compound	symmetry	theory	result
MoW3Ta2	Cmmm	r²SCAN	Ta 5d orbital occupancy per atom 4.0; occupied Ta 5d band center relative to the Fermi level -2.35 eV; W 5d orbital occupancy per atom 4.9; occupied W 5d band center relative to the Fermi level -2.36 eV; Mo 4d orbital occupancy per atom 5.2; occupied Mo 4d band center relative to the Fermi level -2.63 eV
GdFe2GeP	I4mm	r²SCAN	average QTAIM charge of Gd 1.55 e; average QTAIM charge of Fe 0.19 e; average QTAIM charge of Ge -0.77 e; average QTAIM charge of P -1.17 e
Rh2Al5	P63/mmc	r²SCAN	R(450 nm) 51 %; R(550 nm) 48 %; R(633 nm) 52 %; R(650 nm) 51 %
BiTlCs2F6	Fm-3m	r²SCAN	ratio of bulk modulus to shear modulus 3.31; longitudinal sound velocity vL 2.86 km/s; shear wave velocity 1.33 km/s; average sound velocity 1.50 km/s; Debye temperature (ΘD) 156 K; amorphous limit of the lattice thermal conductivity 0.37 W/(m K)
Sr5Ge3	I4/mcm	r²SCAN	shortest Ge–Ge distance 2.61 Å; nearest-neighbour Sr–Ge distance 3.25 Å
Co3NiP4	Pm	r²SCAN	average QTAIM charge of Co 0.26 e; average QTAIM charge of Ni 0.24 e; average QTAIM charge of P -0.25 e
Sr4SbAsN	Cmcm	HSE06	largest sphere-integrated N moment magnitude 0.43 Bohr magnetons
BiCa3P	Pnma	r²SCAN+rVV10 shifted to the HSE06 gap	theoretical energy difference ΔE (absorption onset minus band gap) 0.13 eV; E_onset (direct absorption, α = 10/μm) 2.11 eV; absorption coefficient at 589 nm from direct transitions 9.7 per μm; photovoltaic efficiency limit of a 0.5 μm film from direct optical transitions 28.4 %